First-principles data

Compound	Case	Functional	Remark	Result
α-cristobalite SiO<sub>2</sub>(101) with a single-silanol density of 4.9 nm⁻²	band of the Si-O stretch of OH bonded to Si (mixed with the motion of the slab's own bonds; the higher in wavenumber of 2 such; one mode per cell) at the reacting site after the step O-H* + MoOCl4 → O-MoOCl3* + HCl, 1.6 nm² per periodic cell	rev-vdW-DF2	such values missed their lab check in r2SCAN+rVV10; the product may have lower forms	harmonic wavenumber 948 cm-1
otherwise H-passivated Si(001)-(2×1) surface	band of the Si-Si stretch of SiH3 bonded to Si (mixed with the motion of the slab's own bonds; one mode per cell) at the reacting site after the step Si2H6(g) → SiH3* + SiH3* (at neighbouring atoms of two dimers in one row (bare Si and bare Ge)), 2.4 nm² per periodic cell	r2SCAN+rVV10	the product may have lower forms; less sure, as it couples to atoms that were held	harmonic wavenumber 463 cm-1; harmonic wavenumber with D in place of H 453 cm-1